Simulation summary

bare cubic TaN(100), distorted, surface Ta atom (bonded to 5 N and H, and to C of the adsorbate; 0.7 Å below the adsorbate-free surface's top heavy atom) beside intact adsorbed Pt(MeCp)Me3, coverage 0.65 per nm²
functional: r2SCAN ΔSCF on r2SCAN+rVV10 geometries
remark: its lab check passed, but had no case like this; the thin slab distorts; the surface is metastable, as it has a lower form; partly dissociated, with a bond stretched by over 18%; the slab is probably too thin, so it may be 0.4 eV off
Ta 4f7/2 core-level shift with respect to the substrate line: 0.01 eV
initial-state Ta 4f7/2 chemical shift referenced to the substrate signal: -0.04 eV
final-state term of ΔEB(Ta 4f7/2) relative to the substrate peak: 0.05 eV

hydroxylated monoclinic HfO2(-111), with 2.3 terminal OH and 2.3 bridging OH per nm², Ta atom (in C12H29N3Ta; bonded to 3 N, and to 2 O of the surface) of the adsorbed product of the step O-H* + Ta(NtBu)(NEt2)3 → O-Ta(NtBu)(NEt2)2* + HNEt2, coverage 0.76 per nm²
functional: r2SCAN ΔSCF on r2SCAN+rVV10 geometries
remark: not checked against measurements; the product may have lower forms; less sure for a transition metal in a compound
core-level Ta 4f7/2 binding-energy shift (relative to Ta bonded to 4 N in gaseous Ta(NtBu)(NEt2)3): 1.19 eV
initial-state part of the Ta 4f7/2 shift (relative to Ta bonded to 4 N in gaseous Ta(NtBu)(NEt2)3): 2.16 eV
final-state (screening) part of the Ta 4f7/2 shift (relative to Ta bonded to 4 N in gaseous Ta(NtBu)(NEt2)3): -0.97 eV